{"formula": "orthorhombic Ti4BN2", "sg": "No. 63", "case": "dilute Y impurity", "xc": "r2SCAN", "Y solution enthalpy [eV]": 1.18, "Y dissolution enthalpy under solute-saturated conditions [eV]": 1.47, "Y-induced volume change per dopant atom [Å^3]": 10.3}
{"formula": "Ti2InN MAX phase", "case": "dilute Y impurity", "xc": "r2SCAN", "Y solution enthalpy [eV]": 0.09, "Y dissolution enthalpy under solute-saturated conditions [eV]": 1.50, "Y-induced volume change per dopant atom [Å^3]": 12.2}
{"formula": "monoclinic MgZr5N6", "sg": "No. 12", "case": "dilute Y impurity", "xc": "r2SCAN", "Y solution enthalpy [eV]": -2.79, "Y dissolution enthalpy under solute-saturated conditions [eV]": 0.17, "Y-induced volume change per dopant atom [Å^3]": 7.5}